DFT results

clean (0001) surface of ruthenium, reaction RuO4 → RuO3* + O* at a full inhibitor layer of bis(dimethylamino)dimethylsilane (bound by SiMe2(NMe2)2 → SiC6H17N2* + ½ H2; 1.9 per nm²), 1.57 nm² supercell, gas pressure 10 Pa | transition-state theory on rev-vdW-DF2//r²SCAN+rVV10 (remark: not checked against measurements; from a constrained structure, not a true saddle; other bonds change too; the inhibitors move aside, over an unknown barrier; with estimated vibrations) | log10 of the reverse rate constant in s⁻¹ (250 °C) -1.0